Calculated properties

formula & system & theory & remark & initial-state In 3d binding-energy shift caused by the defect (one atom 3.2 Å from the defect's centre) [eV] & initial-state In 3d binding-energy shift caused by the defect (one atom 3.3 Å from the defect's centre, the lower in value of 2 sorts there) [eV] & initial-state In 3d binding-energy shift caused by the defect (mean over 2 atoms 3.3 Å from the defect's centre, the higher in value of 2 sorts there) [eV] & initial-state O 1s binding-energy shift caused by the defect (one atom 3.4 Å from the defect's centre) [eV] & initial-state O 1s binding-energy shift caused by the defect (one atom 3.5 Å from the defect's centre) [eV] & initial-state In 3d binding-energy shift caused by the defect (one atom 3.9 Å from the defect's centre) [eV] \\
\hline
amorphous Al$_2$O$_3$ layer on a bixbyite-structured In$_2$O$_3$(001) substrate & Fe on In's site with added H (charge +1; spin moment 5 μB; 3.8 Å into the bixbyite In2O3 from the interface; nearest its centre are Fe at 1.1 Å, H at 1.1 Å and O at 1.3 Å) in a stack & PBEsol on HSE06 geometries & atoms' shifts narrowly missed their lab check; one small model of the interface & 0.28 & 0.32 & 0.41 & 0.29 & 0.34 & 0.33 \\